Computed values

According to r2SCAN+rVV10, K3NbS4 (Pnma) has a rms displacement along one axis at 298 K (K) of 0.173 Å, a rms displacement along one axis at 298 K (Nb) of 0.121 Å and a rms displacement along one axis at 298 K (S) of 0.158 Å.

At the r2SCAN level, K2PbCu(NO2)6 (Fmmm) shows a rms displacement along one axis at 298 K (K) of 0.217 Å, a rms displacement along one axis at 298 K (Pb) of 0.113 Å, a rms displacement along one axis at 298 K (Cu) of 0.116 Å, a rms displacement along one axis at 298 K (N) of 0.136 Å and a rms displacement along one axis at 298 K (O) of 0.171 Å.

At the r2SCAN+rVV10 level, Zn2SnTe4 (P-42m) shows a rms displacement along one axis at 298 K (Zn) of 0.129 Å, a rms displacement along one axis at 298 K (Sn) of 0.111 Å and a rms displacement along one axis at 298 K (Te) of 0.116 Å.

According to r2SCAN, zircon-type HoPO4 has a rms displacement along one axis at 298 K (Ho) of 0.059 Å, a rms displacement along one axis at 298 K (P) of 0.058 Å and a rms displacement along one axis at 298 K (O) of 0.080 Å.

At the r2SCAN level, BaNdGaO4 (P212121) shows a rms displacement along one axis at 298 K (Ba) of 0.086 Å, a rms displacement along one axis at 298 K (Nd) of 0.068 Å, a rms displacement along one axis at 298 K (Ga) of 0.068 Å and a rms displacement along one axis at 298 K (O) of 0.094 Å.

According to r2SCAN+rVV10, K2Mg3Cl8 (C2/m) has a rms displacement along one axis at 298 K (K) of 0.156 Å, a rms displacement along one axis at 298 K (Mg) of 0.131 Å and a rms displacement along one axis at 298 K (Cl) of 0.140 Å.

According to r2SCAN, BaSr2MgSi2O8 (P-3m1) has a rms displacement along one axis at 298 K (Ba) of 0.095 Å, a rms displacement along one axis at 298 K (Sr) of 0.078 Å, a rms displacement along one axis at 298 K (Mg) of 0.070 Å, a rms displacement along one axis at 298 K (Si) of 0.062 Å and a rms displacement along one axis at 298 K (O) of 0.097 Å.

According to r2SCAN+rVV10, Ba4P2S (Fd-3m) has a rms displacement along one axis at 298 K (Ba) of 0.146 Å, a rms displacement along one axis at 298 K (P) of 0.155 Å and a rms displacement along one axis at 298 K (S) of 0.156 Å.

According to r2SCAN, βII-Li2ZnSiO4 has a rms displacement along one axis at 298 K (Li) of 0.099 Å, a rms displacement along one axis at 298 K (Zn) of 0.081 Å, a rms displacement along one axis at 298 K (Si) of 0.066 Å and a rms displacement along one axis at 298 K (O) of 0.079 Å.

According to r2SCAN, Hf3Zn3C (Fd-3m) has a rms displacement along one axis at 298 K (Hf) of 0.063 Å, a rms displacement along one axis at 298 K (Zn) of 0.077 Å and a rms displacement along one axis at 298 K (C) of 0.067 Å.

According to r2SCAN, YScS3 (Pnma) has a rms displacement along one axis at 298 K (Y) of 0.092 Å, a rms displacement along one axis at 298 K (Sc) of 0.094 Å and a rms displacement along one axis at 298 K (S) of 0.089 Å.

At the r2SCAN+U level, NiSO4 (Cmcm) shows a rms displacement along one axis at 298 K (Ni) of 0.072 Å, a rms displacement along one axis at 298 K (S) of 0.063 Å and a rms displacement along one axis at 298 K (O) of 0.083 Å.

According to r2SCAN, RbBrO4 (Pnma) has a rms displacement along one axis at 298 K (Rb) of 0.178 Å, a rms displacement along one axis at 298 K (Br) of 0.159 Å and a rms displacement along one axis at 298 K (O) of 0.220 Å.

According to r2SCAN, Zr3V3C (Fd-3m) has a rms displacement along one axis at 298 K (Zr) of 0.072 Å, a rms displacement along one axis at 298 K (V) of 0.092 Å and a rms displacement along one axis at 298 K (C) of 0.075 Å.

At the r2SCAN level, Al2O3 (Pbca) shows a rms displacement along one axis at 298 K (Al) of 0.054 Å and a rms displacement along one axis at 298 K (O) of 0.057 Å.

According to r2SCAN+U, Sm2MnTiO6 (P21/c) has a rms displacement along one axis at 298 K (Sm) of 0.071 Å, a rms displacement along one axis at 298 K (Mn) of 0.072 Å, a rms displacement along one axis at 298 K (Ti) of 0.064 Å and a rms displacement along one axis at 298 K (O) of 0.081 Å.

At the r2SCAN+rVV10 level, RhBr3 (C2/m) shows a rms displacement along one axis at 298 K (Rh) of 0.100 Å and a rms displacement along one axis at 298 K (Br) of 0.121 Å.

According to r2SCAN, TmBi2O4Br (P4/mmm) has a rms displacement along one axis at 298 K (Tm) of 0.076 Å, a rms displacement along one axis at 298 K (Bi) of 0.074 Å, a rms displacement along one axis at 298 K (O) of 0.084 Å and a rms displacement along one axis at 298 K (Br) of 0.119 Å.

At the r2SCAN+rVV10 level, CaYAgSe3 (P21/m) shows a rms displacement along one axis at 298 K (Ag) of 0.133 Å, a rms displacement along one axis at 298 K (Ca) of 0.120 Å, a rms displacement along one axis at 298 K (Y) of 0.092 Å and a rms displacement along one axis at 298 K (Se) of 0.100 Å.

According to r2SCAN, MgCO3 (P321) has a rms displacement along one axis at 298 K (Mg) of 0.078 Å, a rms displacement along one axis at 298 K (C) of 0.071 Å and a rms displacement along one axis at 298 K (O) of 0.084 Å.

At the r2SCAN level, kesterite-type Ag2ZnGeSe4 shows a rms displacement along one axis at 298 K (Ag) of 0.191 Å, a rms displacement along one axis at 298 K (Zn) of 0.139 Å, a rms displacement along one axis at 298 K (Ge) of 0.109 Å and a rms displacement along one axis at 298 K (Se) of 0.131 Å.

At the r2SCAN level, Ba2GaSbO6 (Fm-3m) shows a rms displacement along one axis at 298 K (Ba) of 0.067 Å, a rms displacement along one axis at 298 K (Ga) of 0.064 Å, a rms displacement along one axis at 298 K (Sb) of 0.050 Å and a rms displacement along one axis at 298 K (O) of 0.079 Å.

According to r2SCAN, γ-Ge3N4 has a rms displacement along one axis at 298 K (Ge) of 0.050 Å and a rms displacement along one axis at 298 K (N) of 0.056 Å.

At the r2SCAN level, Zr2Ti2C3 (C2/m) shows a rms displacement along one axis at 298 K (Zr) of 0.052 Å, a rms displacement along one axis at 298 K (Ti) of 0.054 Å and a rms displacement along one axis at 298 K (C) of 0.062 Å.

According to r2SCAN, Sr3Ir4Ga4 (I-43m) has a rms displacement along one axis at 298 K (Sr) of 0.118 Å, a rms displacement along one axis at 298 K (Ir) of 0.071 Å and a rms displacement along one axis at 298 K (Ga) of 0.090 Å.

According to r2SCAN+rVV10, ordered Mg0.5Hg0.5Te (R3m) has a rms displacement along one axis at 298 K (Mg) of 0.154 Å, a rms displacement along one axis at 298 K (Hg) of 0.199 Å and a rms displacement along one axis at 298 K (Te) of 0.148 Å.

At the r2SCAN level, Cu8Ga2Al (C2/m) shows a rms displacement along one axis at 298 K (Cu) of 0.085 Å, a rms displacement along one axis at 298 K (Ga) of 0.083 Å and a rms displacement along one axis at 298 K (Al) of 0.082 Å.

According to r2SCAN+U, MnVF4 (P21/c) has a rms displacement along one axis at 298 K (Mn) of 0.091 Å, a rms displacement along one axis at 298 K (V) of 0.081 Å and a rms displacement along one axis at 298 K (F) of 0.115 Å.

According to r2SCAN, SrYAgSe2S (Cmcm) has a rms displacement along one axis at 298 K (Ag) of 0.118 Å, a rms displacement along one axis at 298 K (Sr) of 0.119 Å, a rms displacement along one axis at 298 K (Y) of 0.091 Å, a rms displacement along one axis at 298 K (Se) of 0.097 Å and a rms displacement along one axis at 298 K (S) of 0.095 Å.

At the r2SCAN level, VCo2Ni (R-3m) shows a rms displacement along one axis at 298 K (V) of 0.063 Å, a rms displacement along one axis at 298 K (Co) of 0.060 Å and a rms displacement along one axis at 298 K (Ni) of 0.064 Å.

According to r2SCAN+U, CaCoP2O7 (P-1) has a rms displacement along one axis at 298 K (Ca) of 0.105 Å, a rms displacement along one axis at 298 K (Co) of 0.081 Å, a rms displacement along one axis at 298 K (P) of 0.071 Å and a rms displacement along one axis at 298 K (O) of 0.094 Å.

According to r2SCAN+rVV10, CsSnSe2S (P-1) has a rms displacement along one axis at 298 K (Cs) of 0.175 Å, a rms displacement along one axis at 298 K (Sn) of 0.132 Å, a rms displacement along one axis at 298 K (Se) of 0.150 Å and a rms displacement along one axis at 298 K (S) of 0.149 Å.